{"formula": "Mg2Ni3O8", "sg": "C2/m", "xc": "r2SCAN+U", "rms displacement along one axis at 298 K (Mg) [Å]": 0.076, "rms displacement along one axis at 298 K (Ni) [Å]": 0.056, "rms displacement along one axis at 298 K (O) [Å]": 0.071}
{"formula": "orthorhombic Ba1 N8 O1 Si6", "sg": "Imm2, no. 44", "xc": "r2SCAN meta-GGA", "rms displacement along one axis at 298 K (Ba) [Å]": 0.105, "rms displacement along one axis at 298 K (Si) [Å]": 0.053, "rms displacement along one axis at 298 K (O) [Å]": 0.079, "rms displacement along one axis at 298 K (N) [Å]": 0.069}
{"formula": "CsCl-type LaTl", "xc": "r2SCAN meta-GGA", "rms displacement along one axis at 298 K (La) [Å]": 0.138, "rms displacement along one axis at 298 K (Tl) [Å]": 0.157}
{"formula": "orthorhombic Cs1 I1 O3", "sg": "Pmn21, no. 31", "xc": "r2SCAN meta-GGA", "rms displacement along one axis at 298 K (Cs) [Å]": 0.138, "rms displacement along one axis at 298 K (I) [Å]": 0.109, "rms displacement along one axis at 298 K (O) [Å]": 0.154}